When Sc$_{2}$RuZn$_{2}$ in I4/mmm is calculated with PBEsol, the G$_{Hill}$ is 56.68 GPa, the E$_{Hill}$ is 144.2 GPa, the elastic stiffness constant C$_{11}$ is 198.6 GPa, the elastic stiffness constant C$_{12}$ is 58.89 GPa, the elastic stiffness constant C$_{13}$ is 78.52 GPa and the elastic stiffness constant C$_{33}$ is 131.2 GPa.
When Ba8Sr4O11N in C2 is calculated with B3LYP (remark: doubtful), the calculated largest spacing between adjacent energy levels near the Fermi level is 2.558 eV.